{"formula": "ordered In0.25Al0.625Ga0.125P0.75Sb0.25", "sg": "No. 8", "xc": "vdW-DF2", "remark": "doubtful: it includes the strain energy of another functional's geometry", "ΔH_mix relative to InGa3P3Sb (P3m1) and InAl3P3Sb (P3m1) [meV atom⁻¹]": 2.127}
{"formula": "ordered In0.25Al0.375Ga0.375P0.75Sb0.25", "sg": "No. 8", "xc": "DFT (PBEsol)", "ΔH_mix relative to InGa3P3Sb (P3m1) and InAl3P3Sb (P3m1) [meV atom⁻¹]": 2.570}